| crystal | symmetry | system | method | remark | result |
|---|---|---|---|---|---|
| Hf10Ga6N | P-31m | - | MS-B86bl | doubtful: it includes the strain energy of another functional's geometry | formation energy -0.68 eV/atom |
| CoNi3Ge2 | P4mm | on the lattice of PtNi3Ge2 | PBEsol | - | net spin moment 0.02 μB/atom |
| CoTiSi | Pnma | -1% uniaxial strain parallel to [100] | PBEsol | - | V/N 12.6 Å³ per atom |
| 1T-VTe2 | P-3m1 | +1.5% biaxial strain in the (0001) plane | LDA+SOC | - | density of states within about 0.2 eV of the Fermi energy 0.883 states/eV per atom; largest local magnetic moment (spin contribution) 0.557 Bohr magnetons; largest magnitude of the atomic orbital moment μL 0.002 Bohr magnetons |